Computed values

| compound | case | functional | remark | result |
|---|---|---|---|---|
| the gas-phase reaction SiF3N(CH3)2 → CH3NCH2 + SiHF3 | - | optB88-vdW//PBE0-D3(BJ) | not checked against measurements | reaction enthalpy at 298 K 153.3 kJ/mol |
| the gas-phase reaction AlCl2(NHtBu) → AlCl2(NH2) + Me2C=CH2 | - | r²SCAN-D4//PBE0-D3(BJ) | not checked against measurements | reaction enthalpy at 298 K 57.7 kJ/mol |
| gas-phase abstraction Ru(dmbd)(CO)3 + NH2 → Ru(CH3C(CH2)C(CH2)CH2)(CO)3 + NH3 | dmbd: 2,3-dimethylbutadiene | ωB97M-V//ωB97X-D3(BJ) | this method missed its lab check on transition metals' reaction enthalpies | reaction enthalpy at 298 K -56.5 kJ/mol; Gibbs energy of reaction at 100 °C and 1 bar -58.3 kJ/mol; Gibbs energy of reaction at 200 °C and 1 bar -58.9 kJ/mol; Gibbs energy of reaction at 300 °C and 1 bar -59.6 kJ/mol; Gibbs energy of reaction at 400 °C and 1 bar -60.3 kJ/mol |
| the gas-phase reaction TiCpCl3 → TiCl3 + Cp | - | ωB97M-V//PBE0-D3(BJ) | not checked against measurements; unsure, as CCSD(T) disagrees | reaction enthalpy at 298 K 289.5 kJ/mol |
| gas-phase reaction Al(C2H5)2Cl → Al(C2H5) + CH3CH2Cl | - | r²SCAN+rVV10//PBE0-D3(BJ) | not checked against measurements | reaction enthalpy at 298 K 344.5 kJ/mol |
| the gas-phase abstraction Ni(EtCp)2 + OH → Ni(cyclo[C(CHCH3)CHCHCHCH])(EtCp) + H2O | - | PBE0-D3(BJ)//ωB97X-D3(BJ) | the same calculation in ωB97M-V missed its lab check on transition metals' reaction enthalpies | reaction enthalpy at 298 K -145.1 kJ/mol |
| the gas-phase reaction Al(N(CH3)2)2(hfac) → Al(N(CH3)2)(hfac) + N(CH3)2 | hfac: hexafluoroacetylacetonate | RPBE//PBE0-D3(BJ) | not checked against measurements | reaction enthalpy at 298 K 240.6 kJ/mol |
| gas-phase reaction Co(EtCp)2 + H2 → Co(EtCp)H + EtCpH | - | ωB97M(2)//PBE0-D3(BJ) | not checked against measurements; the functionals disagree widely; far from the other functionals; a ground state's spin is unsure | reaction enthalpy at 298 K 296.1 kJ/mol |
| the gas-phase abstraction HfCl4 + SiCl3 → HfCl3 + SiCl4 | - | ωB97M-V//ωB97X-D3(BJ) | this method missed its lab check on transition metals' reaction enthalpies; strong spin-orbit coupling is left out | reaction enthalpy at 298 K 33.5 kJ/mol; Gibbs energy of reaction at 100 °C and 1 bar 37.0 kJ/mol; Gibbs energy of reaction at 200 °C and 1 bar 38.0 kJ/mol; Gibbs energy of reaction at 300 °C and 1 bar 39.1 kJ/mol; Gibbs energy of reaction at 400 °C and 1 bar 40.2 kJ/mol |
| the gas-phase addition MoOCl4 + H2O → Mo(OH)2Cl4 | - | r²SCAN-D4//ωB97X-D3(BJ) | not checked against measurements | reaction enthalpy at 298 K 32.3 kJ/mol |
| gas-phase reaction (CH3)3CNH2 → CH3C(CH3)CH3 + NH2 | - | r²SCAN-D4//PBE0-D3(BJ) | not checked against measurements | reaction enthalpy at 298 K 316.9 kJ/mol |
| the gas-phase reaction AlH2(N(CH3)2) → AlH2 + N(CH3)2 | - | rev-vdW-DF2//PBE0-D3(BJ) | not checked against measurements | reaction enthalpy at 298 K 379.2 kJ/mol |
| gas-phase reaction RuCl2(CO)3 → RuCl2(CO)2 + CO | - | RPBE//PBE0-D3(BJ) | not checked against measurements | reaction enthalpy at 298 K 107.8 kJ/mol |
| silyl-transfer reaction RhCl(PF3)2 + SiH4 → Rh(SiH3)(PF3)2 + HCl in the gas phase | - | CCSD(T)//ωB97X-D3(BJ) | not checked against measurements | reaction enthalpy at 298 K 47.5 kJ/mol |
| the gas-phase protolysis SiCl4 + H2O2 → SiCl3OOH + HCl | - | ωB97M-V//ωB97X-D3(BJ) | - | reaction enthalpy at 298 K -6.5 kJ/mol; Gibbs energy of reaction at 100 °C and 1 bar -7.9 kJ/mol; Gibbs energy of reaction at 200 °C and 1 bar -8.4 kJ/mol; Gibbs energy of reaction at 300 °C and 1 bar -8.9 kJ/mol; Gibbs energy of reaction at 400 °C and 1 bar -9.6 kJ/mol |
| gas-phase reaction Ru(CH2CHCH2)2(cod) → Ru(cod) + CH2CHCH2CH2CHCH2 | cod: 1,5-cyclooctadiene | r²SCAN+rVV10//PBE0-D3(BJ) | not checked against measurements | reaction enthalpy at 298 K 302.9 kJ/mol |
| the gas-phase ligand exchange Co(CH2CHCH2)(CO)3 + Al(CH3)2Cl → CoCl(CO)3 + Al(CH2CHCH2)(CH3)2 | - | PW6B95-D3(BJ)//ωB97X-D3(BJ) | not checked against measurements | reaction enthalpy at 298 K 78.5 kJ/mol |
| TaF$_5$ + SiCl$_3$ → TaF$_4$ + SiCl$_3$F (abstraction, gas phase) | - | PW6B95-D3(BJ)//ωB97X-D3(BJ) | the same calculation in ωB97M-V missed its lab check on transition metals' reaction enthalpies; strong spin-orbit coupling is left out | reaction enthalpy at 298 K -60.0 kJ/mol |
| the gas-phase reaction Al(hfac)(CH3)2 → Al(CH3)2 + hfac | hfac: hexafluoroacetylacetonate | RPBE//PBE0-D3(BJ) | not checked against measurements | reaction enthalpy at 298 K 506.3 kJ/mol |
| homogeneous gas-phase silylation step AlF$_3$ + SiH$_4$ → Al(SiH$_3$)F$_2$ + HF | - | r²SCAN-D4//ωB97X-D3(BJ) | not checked against measurements | reaction enthalpy at 298 K 165.0 kJ/mol |
| gas-phase reaction MoF6 + H2 → MoHF5 + HF | - | ωB97M(2)//PBE0-D3(BJ) | not checked against measurements | reaction enthalpy at 298 K 118.5 kJ/mol |
| the gas-phase silylation Si(OCH3)4 + SiH4 → CH3OSi(OCH3)(SiH3)OCH3 + CH3OH | - | CCSD(T)//ωB97X-D3(BJ) | not checked against measurements | reaction enthalpy at 298 K 138.4 kJ/mol |
| gas-phase reaction IrCl(PF3)2 + H2 → IrH(PF3)2 + HCl | - | PBE0-D3(BJ) | not checked against measurements | reaction enthalpy at 298 K 113.9 kJ/mol; reaction entropy at 298 K and 1 bar 43 J/(mol K) |
| the gas-phase reaction PH2(OEt) → PH3 + MeCHO | - | ωB97M-V//PBE0-D3(BJ) | not checked against measurements | reaction enthalpy at 298 K 60.9 kJ/mol; Gibbs energy of reaction at 298 K and 1 bar 13 kJ/mol; Gibbs energy of reaction at 500 K and 1 bar -20 kJ/mol; Gibbs energy of reaction at 700 K and 1 bar -52 kJ/mol |